Computed values

Calculations on ZrTiNi2Cu2Al2 (P-4m2) with DFT (r2SCAN) yield a volume per atom of 13.7 A^3/atom.
With DFT (r2SCAN), we obtain for VFe₃Co₂ (C2/m) a volume per atom of 11.7 A^3/atom.